DFT results

compound; symmetry; theory; volume [Å³ per atom]
TiNbP₂; R3m, No. 160; optPBE-vdW; 16.1